First-principles data

Compound, Space group, System, Method, Remark, Result
SrSi₄O₉, C2, -, BLYP, doubtful, hole effective mass mh* harmonically averaged over directions 2.362 mₑ
Zn₂LaBiO₆, R3̄, "[112̄0], [11̄00] shear strain component = +1.8%", N12, doubtful, hole effective mass mh* harmonically averaged over directions 1.735 mₑ
cyclohexasulfur (S), -, pressure: 1 GPa, r²SCAN, -, hole effective mass mh* harmonically averaged over directions 2.476 mₑ
Ca₂Ga₂O₅, Ima2, biaxially strained by +1% in the (001) plane, GGA-PBEsol, doubtful, hole effective mass mh* harmonically averaged over directions 1.032 mₑ
K₂InBr₄Cl, I4mm, -, MVS, doubtful, hole effective mass mh* harmonically averaged over directions 1.807 mₑ
C₂BiO₃, C2/m, -, rev-vdW-DF2, -, hole effective mass mh* harmonically averaged over directions 0.677 mₑ
TiS₂, P6₃mc, -, r2SCAN+rVV10, doubtful: the gap is so narrow that the bands may be inverted, hole effective mass mh* harmonically averaged over directions 0.220 mₑ
C28H26Pb2, P-1, -, PBEsol+D3(BJ), doubtful, hole effective mass mh* harmonically averaged over directions 4.335 mₑ
LiHfRhPb, F4̄3m, -, r²SCAN, -, hole effective mass mh* harmonically averaged over directions 0.483 mₑ; G_Hill 57.83 GPa; VRH Young's modulus 150.9 GPa; C11 178.3 GPa; C12 104.6 GPa
Sn₄H₆Cl₁₀Si₄, P1̄, -, rVV10, doubtful, hole effective mass mh* harmonically averaged over directions 4.842 mₑ
MgZnMo₂N₄, P3̄m1, -3.6% axial strain in the [0001] direction, r²SCAN, -, hole effective mass mh* harmonically averaged over directions 0.611 mₑ; total energy per atom referenced to zero strain 25.38 meV per atom; uniaxial stress σ (positive in tension) -23.20 GPa
C₉H₅N, P1̄, "under biaxial strain of +1.5% in the (001) plane, other dimensions fixed", r2SCAN+D3(BJ), -, hole effective mass mh* harmonically averaged over directions 2.935 mₑ; total energy per atom referenced to zero strain 0.307 meV per atom; average in-plane stress (σxx + σyy)/2 (tensile > 0) 0.286 GPa